Simulation summary

HSE06 predicts that LaMoN3 (space group Pmc21) has a maximum zone-centre phonon frequency ω_max of the modelled cell of 966.8 cm-1.